{"compound": "IrIn2Sn", "space_group": "#63", "method": "r2SCAN meta-GGA", "elastic constant C11 [GPa]": 124, "elastic constant C12 [GPa]": 92.2, "elastic constant C13 [GPa]": 82.5, "elastic constant C22 [GPa]": 201, "elastic constant C23 [GPa]": 73.0, "elastic constant C33 [GPa]": 113}
{"compound": "Zr6SnBi", "space_group": "Amm2", "method": "r2SCAN meta-GGA", "elastic constant C11 [GPa]": 191, "elastic constant C12 [GPa]": 79.3, "elastic constant C13 [GPa]": 59.4, "elastic constant C22 [GPa]": 138, "elastic constant C23 [GPa]": 74.6, "elastic constant C33 [GPa]": 184}
{"compound": "La2PdN", "space_group": "#63", "method": "r2SCAN meta-GGA", "elastic constant C11 [GPa]": 127, "elastic constant C12 [GPa]": 63.8, "elastic constant C13 [GPa]": 53.3, "elastic constant C22 [GPa]": 133, "elastic constant C23 [GPa]": 73.5, "elastic constant C33 [GPa]": 127}
{"compound": "Pd5AuP", "space_group": "#123", "method": "r2SCAN meta-GGA", "elastic constant C11 [GPa]": 230, "elastic constant C12 [GPa]": 169, "elastic constant C13 [GPa]": 127, "elastic constant C33 [GPa]": 254, "elastic constant C44 [GPa]": 41.4, "elastic constant C66 [GPa]": 90.9}
{"compound": "AgPS4", "space_group": "#2", "method": "r²SCAN+rVV10", "elastic constant C44 [GPa]": 16.7, "elastic constant C55 [GPa]": 11.9, "elastic constant C66 [GPa]": 11.5, "elastic constant C14 [GPa]": 7.7, "elastic constant C15 [GPa]": -7.1, "elastic constant C16 [GPa]": -5.9}
{"compound": "CaSiN2", "space_group": "#122", "method": "r2SCAN meta-GGA", "elastic constant C11 [GPa]": 358, "elastic constant C12 [GPa]": 70.7, "elastic constant C13 [GPa]": 115, "elastic constant C33 [GPa]": 145, "elastic constant C44 [GPa]": 119, "elastic constant C66 [GPa]": 53.9}
{"compound": "Hf3PdCu2Al3", "space_group": "#189", "method": "r2SCAN meta-GGA", "elastic constant C11 [GPa]": 240, "elastic constant C12 [GPa]": 88.8, "elastic constant C13 [GPa]": 112, "elastic constant C33 [GPa]": 219, "elastic constant C44 [GPa]": 108}
{"compound": "Ba(SCN)Cl·H2O", "space_group": "#62", "method": "r²SCAN+rVV10", "elastic constant C44 [GPa]": 18.8, "elastic constant C55 [GPa]": 11.6, "elastic constant C66 [GPa]": 12.8}